Simulation summary

crystal	case	method	remark	core-level Ru 3d5/2 binding-energy shift (relative to the substrate's own line) [eV]
clean (110) surface of RuAl	surface Ru atom (bonded to H, 6 Al and 4 Ru; 0.1 Å above the adsorbate-free surface's top heavy atom; one of 2 alike) beside adsorbed atomic H, coverage 1.00 × 10¹⁴ cm⁻²	RPBE ΔSCF on r2SCAN+rVV10 geometries	its lab check passed, but had no case like this	-0.05